With DFT-HSE06, we obtain for an interface-adjacent O interstitial in the HfO2/GaN(0001) heterostructure (0.5 Å into the GaN from interface 1, the Ga face, (0001), of GaN against HfO2, bonded to 4 Ga at charge +1, bonded to 1 Ga + 1 Hf + 1 N at charge 0, Fermi level at the VBM of GaN, against O2 molecules) (remark: one site in one model; not checked against measurements) a formation energy of the defect with charge q = 0 of 0.66 eV.
Calculations on interstitial O near the SiO2/Si0.5Ge0.5(001) interface, with the Si0.5Ge0.5 strained to Si (0.4 Å into the Si0.5Ge0.5 from interface 1, bonded to 1 Ge + 1 Si at charge 0, Fermi level at the VBM of Si0.5Ge0.5, against O2 molecules) with DFT-r2SCAN (remark: one site in one model; includes a wider rearrangement of the stack; not checked against measurements) yield a formation energy of the defect with charge q = 0 of -2.92 eV.
With r2SCAN+rVV10//rev-vdW-DF2, we obtain for atomic C adsorbed on Al-terminated RuAl(100) precovered with 11.2 CO per nm² (1.07 nm² cell) (remark: the same calculation in rev-vdW-DF2 missed its lab check on clean surfaces; an adsorbed state may be short-lived) an E_f (vs. CH4(g), H2(g)) of 3.39 eV and an E_ads − E_ads(clean surface), positive if weaker of 0.51 eV.
Calculations on Ge replacing Si near the interface of a SiO2 overlayer on Si3N4 (0.9 Å into the amorphous SiO2 from interface 2, at a site bonded to 1 N + 3 O, Fermi level at the VBM of amorphous Si3N4, against Ge and Si) with DFT-HSE06 (remark: one site in one model; not checked against measurements) yield a formation energy of the defect with charge q = 0 of 3.30 eV, a formation energy of the defect with charge q = -1 of 6.64 eV and a formation energy of the defect with charge q = -2 of 9.72 eV.
With rev-vdW-DF2, we obtain for CH2CH2I adsorbed on Mo(110) precovered with 3.6 PF3 per nm² (1.12 nm² cell) (remark: this method missed its lab check on clean surfaces) an energy of formation from CH4(g), HI(g) and H2(g) of -0.25 eV.
Calculations on NH2NH adsorbed on ethylbenzene-precovered Ru(10-15) (1.8 PhEt/nm²) (1.69 nm² cell, PhEt: ethylbenzene) with rev-vdW-DF2 (remark: this method missed its lab check on clean surfaces) yield an E_f (vs. NH3(g), H2(g)) of 0.30 eV.
Calculations on Ga_i at the a-SiO2/a-InGaZnO4 interface (model no. 2) (7.0 Å into the amorphous InGaZnO4 from interface 2, bonded to 4 O at charge +3, Fermi level at the VBM of amorphous InGaZnO4, against α-Ga) with HISS (remark: one site in one model; includes a wider rearrangement of the stack; the defect moves or rebonds away from this site; not converged with the cell's size; a hybrid's energy for a metal is a doubtful reference; not checked against measurements) yield a formation energy of the defect with charge q = +3 of -9.44 eV.
With DFT-r2SCAN, we obtain for oxygen interstitial close to the amorphous Al2O3/amorphous In3GaZn2O8 interface (7.3 Å into the amorphous In3GaZn2O8 from interface 2, bonded to 1 In + 1 O + 1 Zn at charge +2, bonded to 2 In + 2 Zn at charge -2, Fermi level at the VBM of amorphous In3GaZn2O8, against O2 molecules) (remark: one site in one model; not checked against measurements) a formation energy of the defect with charge q = +1 of 0.16 eV, a formation energy of the defect with charge q = 0 of 0.45 eV, a formation energy of the defect with charge q = -1 of 1.27 eV and a formation energy of the defect with charge q = -2 of 1.95 eV.